Formula & Space group & Case & Theory & Result \\
\hline
cubic Ni$_2$GeO$_4$ & Fd$\bar{3}$m, No. 227 & at 4 GPa & rigid-ion Morse (force field) & volume 9.9 A^3/atom \\
Ca6Se3S2 & C2/m & - & N12-SX & theoretical smallest valence-to-conduction band gap at the same k-point 1.062 eV \\